Simulation summary

We ran SCAN+rVV10 on orthorhombic Na2CdBr2Cl2 (Cmmm) and found that its mixing enthalpy with respect to Cmmm Na2CdBr4 and Cmmm Na2CdCl4 is -7.887 meV per atom.